Computed values

crystal & symmetry & case & method & remark & energy of formation [eV] \\
\hline
Zr2TiNi4Sb4 & I-42m & neutral Ti-on-Ni antisite, 33-atom cell, from the pure elements & SevenNet-l3i5 (machine-learned potential) & - & -0.63 \\
Ba3Ga4Si2 & C2/m & neutral Si interstitial, 27-atom cell, from the pure elements & PBEsol & - & 1.03 \\
Fe14ZnGe & Cmmm & neutral Fe vacancy (site 5 of 6), 32-atom cell, from the pure elements & r2SCAN & - & 2.06 \\
YMnRuC$_2$ & I$\bar{4}$m2 & neutral Mn vacancy, vs. pure elements, 25 atoms/cell & HSE06 & doubtful: it includes the strain energy of another functional's geometry & 0.34 \\
Pb$_4$Cd$_3$SnSe$_8$ & Pm & neutral Li interstitial defect, vs. pure elements, 32 atoms/cell & SevenNet-l3i5 (machine-learned potential) & - & -0.81 \\
Y$_4$BiAs$_2$Se & P2/m & neutral Se antisite on the As site (site 2 of 2), vs. pure elements, 32 atoms/cell & PBEsol & - & -0.47 \\
HfTa$_3$C$_2$ & P6$_3$/mmc & neutral H interstitial defect, vs. pure elements, 48 atoms/cell & SevenNet-l3i5 (machine-learned potential) & - & -0.69 \\
Al$_8$PAs$_3$Sb$_4$ & C2 & neutral F interstitial defect, vs. pure elements, 32 atoms/cell & r2SCAN & - & -2.88 \\
Ta$_2$W$_2$Se$_7$Te & Pm & neutral Te antisite on the Ta site (next to 6 Se), vs. pure elements, 24 atoms/cell & rVV10 & - & 4.65 \\
ZrCuSi$_2$ & P4/nmm & neutral Zr vacancy, vs. pure elements, 32 atoms/cell & PBEsol & - & 4.86 \\
BaSrZn$_2$Sn$_2$ & P$\bar{3}$m1 & neutral Sn vacancy, vs. pure elements, 24 atoms/cell & PBEsol & - & 2.27 \\
Han purple (BaCuSi$_2$O$_6$) & I4/mmm & neutral H interstitial defect, vs. pure elements, 40 atoms/cell & HSE06 & doubtful: it includes the strain energy of another functional's geometry & 2.12 \\
Y2Au4Zn5 & Fmmm & neutral Zn vacancy (site 1 of 3), 33-atom cell, from the pure elements & PET-OMAD-S (machine-learned potential) & - & 1.06 \\
B$_5$N$_3$P$_2$ & R3m & neutral N vacancy (site 3 of 3), vs. pure elements, 40 atoms/cell & PET-OMAD-S (machine-learned potential) & - & 4.10 \\
PdO$_2$F$_2$ & P$\bar{1}$ & neutral F vacancy (site 2 of 2), vs. pure elements, 30 atoms/cell & rMS-RPBEl & doubtful: it includes the strain energy of another functional's geometry & 2.48 \\
MgFe$_2$ & Fd$\bar{3}$m & neutral Mg vacancy, Mg-rich case, periodic cell with 24 atoms & HSE06 & doubtful: it includes the strain energy of another functional's geometry & 2.07 \\